crystal & symmetry & case & theory & result \\
\hline
GaAl$_{3}$As$_{3}$Sb & Cm, No. 8 & [001], [010] shear strain component = +3% & HSE06@PBE & calculated energy band gap 1.45 eV \\
GaAlB$_{2}$N$_{4}$ & Amm2, No. 38 & - & PBEsol & calculated minimum direct band gap 3.108 eV \\
β-GaTe & - & - & PBE+D3(BJ) & softest optical mode frequency at q = 0 (negative if unstable) 19.16 1/cm \\
Na3TaSe4 & I-43m & - & PET-OMat-S (machine-learned potential) & V/N 26.8 Å3/atom \\